DFT results

HSE06 hybrid DFT run on Co3Ni2AgIn2 (R3m, #160) finished: density of states within about 0.2 eV of the Fermi level = 0.277 states/eV per atom, spin polarisation near the Fermi level = -16.82 %, largest spin moment on one atom = 1.995 μB
r2SCAN meta-GGA run on Ru2Co3Ga (Cmmm, #65) finished: density of states within about 0.2 eV of the Fermi level = 0.869 states/eV per atom, spin polarisation near the Fermi level = -2.69 %, largest spin moment on one atom = 1.375 μB
DFT (PBEsol) run on MAX-phase Ti2GaN, +1.6% [1-100] uniaxial strain, lateral dimensions fixed finished: density of states within about 0.2 eV of the Fermi level = 0.429 states/eV per atom, energy relative to the unstrained cell = 3.134 meV/atom, uniaxial stress, positive in tension = 4.836 GPa
vdW-DF3-opt1 run on ZrSnSe2Te2 (P-3m1), on the lattice of ZrPtSe2Te2 finished: density of states within about 0.2 eV of the Fermi level = 0.325 states/eV per atom
WC run on Zr5Zn (P4/mmm) finished: density of states within about 0.2 eV of the Fermi level = 1.204 states/eV per atom
r2SCAN meta-GGA run on Mn2Cu2N (P4/mmm, #123) finished: density of states within about 0.2 eV of the Fermi level = 0.521 states/eV per atom, spin polarisation near the Fermi level = -67.81 %, largest spin moment on one atom = 3.886 μB
HSE06 hybrid DFT run on LaIn2 (P6/mmm, #191), at the lattice parameters of GdIn2 finished: density of states within about 0.2 eV of the Fermi level = 0.476 states/eV per atom, mean Fermi velocity = 5.723 10⁵ m/s
HSE06 hybrid DFT run on RhAgNiAl5 (P3m1), at 4 GPa finished: density of states within about 0.2 eV of the Fermi level = 0.170 states/eV per atom
HSE06 hybrid DFT run on Sc6RuSe2 (P-62m, #189), at p = 12 GPa finished: density of states within about 0.2 eV of the Fermi level = 0.549 states/eV per atom
HSE06 hybrid DFT run on VRuPdSi3 (Pmm2, #25) finished: density of states within about 0.2 eV of the Fermi level = 0.345 states/eV per atom
HSE06 hybrid DFT run on La2Ni3ZnSb4 (P-4m2, #115), -1% uniaxial strain parallel to [110] (remark: doubtful: the average over energy may be far from the value at the Fermi level itself, and can even change the other way) finished: density of states within about 0.2 eV of the Fermi level = 0.260 states/eV per atom
LAK run on Mg2ZrCu (I4/mmm, #139) finished: density of states within about 0.2 eV of the Fermi level = 0.430 states/eV per atom